Calculated properties

DFT (PBEsol) gives CoAl3 in P63/mmc a DOS within ~0.2 eV of EF of 0.204 states/eV per atom.

r2SCAN meta-GGA predicts that a SrCaAuAl(010) slab in Amm2 (thickness t = 6.5 Å) has a work function of 3.1 eV.

DFT (PBEsol) predicts that a VTiSi4(110) slab in F222 (thickness t = 4.0 Å) has a surface formation energy of 2.1 J m-2.

r2SCAN+rVV10 gives a Ni2H(10-10) slab in P-3m1 (thickness t = 10.9 Å) a DOS within ~0.2 eV of EF of 0.800 states/eV per atom, a spin polarization near the Fermi level of -58.04 % and a maximum local spin moment of 0.733 μB.

r2SCAN+SOC gives a B-on-S substitution (next to 1 Ca and 3 Mo) in Chevrel phase CaMo6S8 (1-in-16 replacement) (remark: doubtful: it includes the strain energy of another functional's geometry) a substitution energy E_sub of 4.0 eV.

HSE06 hybrid DFT predicts that Hf2MnO3 in P-62c (remark: doubtful) has a spin polarization near the Fermi level of 59.41 %.

AM05 predicts that TaNb2MoC2 in P3m1 has a DOS within ~0.4 eV of EF of 0.389 states/eV per atom.

HLE17 gives the (001) surface of HfS2 in Fd-3m (10.2 Å film) an IP of 7.3 eV.

HISS predicts that the (11-20) surface of TlCdInBr6 in P312 (10.5 Å film) has a computed minimum direct band gap of 4.390 eV.

BEEF-vdW gives a Nb5TiC6(010) slab in C2/m (thickness t = 4.7 Å) a DOS within ~0.2 eV of EF of 0.676 states/eV per atom.

r2SCAN+rVV10+SOC predicts that a Sc2SbS(10-10) slab in R-3m (thickness t = 9.9 Å) has a DOS within ~0.2 eV of EF of 0.569 states/eV per atom.

HSEsol+SOC predicts that an AuAsO4(100) slab in I-4 (thickness t = 12.1 Å) has a computed minimum direct band gap of 3.354 eV.

r2SCAN meta-GGA predicts that neutral S on the Se site in ordered YSe0.75S0.25 in Pm-3m (32 atoms per supercell) has a DOS within ~0.4 eV of EF of 0.484 states/eV per atom.

PET-OMat-S (machine-learned potential) predicts that Ti4Mn2Rh4Au2AlGa3 in Fmm2 has a speed of sound (shear waves, polycrystal) of 2.465 km/s and a Debye temperature ΘD from the average sound velocity of 338.4 K.

WC gives the (001) surface of HfTiGe in I4/mmm (7.4 Å film) a DOS within ~0.2 eV of EF of 1.102 states/eV per atom.

HSE06 hybrid DFT gives a CdZn4Se2Te3(11-20) slab in R3m (thickness t = 4.2 Å) an electron affinity χ of 2.9 eV.

DFT (PBEsol) predicts that Y2TaNbN4O2 in Pm has an electron effective mass of 1.06 m0.

HSE12s gives a Sb-on-Pd substitution in Cu3Au-type PdCu3 (1-in-8 replacement) a DOS within ~0.4 eV of EF of 0.206 states/eV per atom.

r2SCAN meta-GGA predicts that HfTaNbC3 in P3m1 has a DOS within ~0.4 eV of EF of 0.388 states/eV per atom.

r2SCAN meta-GGA gives BaMgAu2Ga in I-4m2 a computed energy band gap of 0.0 eV.

r2SCAN meta-GGA gives an ordered Cd0.8Hg0.2Se(100) slab in I-4m2 (thickness t = 8.6 Å) an electron affinity χ of 4.4 eV.

DFT-LDA gives Co6CuAg in Pmm2 (remark: doubtful: it includes the strain energy of another functional's geometry) a formation energy per atom of 0.3 eV/atom.

DFT-LDA gives a slab cut parallel to the (001) plane of CaGaAl2 (~11 Å thick, indexed on the ordered crystal's axes, outermost Al replaced by Mg) a work function of 2.9 eV.

DFT (PBEsol) gives Cu substituting for Zn (site 1 of 2) in CdZn4O5 in I-4m2 (1 in 20) a net μ_spin per cell of 1.074 μB and a maximum local spin moment of 0.574 μB.